Simulation summary

## non-crystalline Si50Te20Se19Sb11
r²SCAN results
remark: a learned potential made the glass
static relative permittivity: 13.0

## amorphous Si at 2.285 g/cm³
r²SCAN results
remark: a learned potential made the glass
static relative permittivity: 15.2

## non-crystalline In2O3-doped ZnO (14.3 mol% In2O3)
r²SCAN results
remark: a learned potential made the glass
static relative permittivity: 13.1

## non-crystalline ZnO-Ga2O3-GeO2 (molar ratio 72.1:9.3:18.6)
r²SCAN results
remark: a learned potential made the glass
static relative permittivity: 11.9

## non-crystalline Te62Si38
r²SCAN results
remark: a learned potential made the glass
static relative permittivity: 10.5

## non-crystalline SiO2-B2O3-Al2O3 (molar ratio 62.1:22.1:15.9)
r²SCAN results
remark: a learned potential made the glass
static relative permittivity: 4.33

## non-crystalline Si0.61La0.34Al0.05O1.34N0.31
r²SCAN results
remark: a learned potential made the glass
static relative permittivity: 12.4

## non-crystalline HfO2-ZrO2-TeO2 (27 mol% TeO2 and 11 mol% ZrO2, balance HfO2)
r²SCAN results
remark: a learned potential made the glass
static relative permittivity: 17.9

## non-crystalline Nb2O5-La2O3-ZrO2 (molar ratio 42.4:27.1:30.5)
r²SCAN results
remark: a learned potential made the glass
static relative permittivity: 21.4

## non-crystalline B2O3-SiO2 (molar ratio 37.9:62.1)
r²SCAN results
remark: a learned potential made the glass
static relative permittivity: 3.58

## non-crystalline Se66Ge21As13
r²SCAN results
remark: a learned potential made the glass
static relative permittivity: 8.88

## non-crystalline ZnO-In2O3 (27.4 mol% In2O3, balance ZnO)
r²SCAN results
remark: a learned potential made the glass
static relative permittivity: 15.4

## non-crystalline ZnO-GeO2-In2O3-HfO2 (molar ratio 38.6:35.1:17:9.4)
r²SCAN results
remark: a learned potential made the glass
static relative permittivity: 13.0

## amorphous Ge42S30Te28
r²SCAN results
remark: a learned potential made the glass
static relative permittivity: 17.5

## non-crystalline HfO2-Al2O3-TiO2 (molar ratio 56.6:15.6:27.7)
r²SCAN results
remark: a learned potential made the glass
static relative permittivity: 17.9

## amorphous Ga83Zr17 oxide
r²SCAN results
remark: a learned potential made the glass
static relative permittivity: 13.8

## non-crystalline La2O3-HfO2-ZrO2 (molar ratio 46:30.7:23.4)
r²SCAN results
remark: a learned potential made the glass
static relative permittivity: 23.0

## non-crystalline Al0.54Hf0.46O1.03N0.46
r²SCAN results
remark: a learned potential made the glass
static relative permittivity: 14.4

## non-crystalline ZrO2-La2O3-Al2O3 (molar ratio 62.1:30.3:7.6)
r²SCAN results
remark: a learned potential made the glass
static relative permittivity: 23.5

## non-crystalline SnO2-ZnO-Ga2O3 (molar ratio 62.4:30.1:7.5)
r²SCAN results
remark: a learned potential made the glass
static relative permittivity: 13.1

## non-crystalline Ta2O5-Al2O3-ZrO2 (molar ratio 67.3:14.5:18.2)
r²SCAN results
remark: a learned potential made the glass
static relative permittivity: 16.7

## non-crystalline SiO2-Al2O3-ZrO2 (molar ratio 58.5:17:24.6)
r²SCAN results
remark: a learned potential made the glass
static relative permittivity: 7.88

## non-crystalline Al0.38Si0.31B0.16Mg0.15O0.96N0.41
r²SCAN results
remark: a learned potential made the glass
static relative permittivity: 7.53

## non-crystalline SiO2-doped SnO2 (21 mol% SiO2)
r²SCAN results
remark: a learned potential made the glass
static relative permittivity: 12.5